{"compound": "amorphous In-Zn-O with In:Zn = 2:1", "system": "metal with a share of the trapped electrons at an O vacancy (charge 0)", "method": "r2SCAN ΔSCF", "remark": "not checked against measurements; a learned potential made the glass; some sites may ionize in a larger cell; some sites aren't minima in HSE06; some sites include a lasting rearrangement of the glass", "core-level In 3d binding-energy shift (relative to its element's mean in the defect-free film, mean over the 3 sites where it's bonded to 5 O) [eV]": -0.39}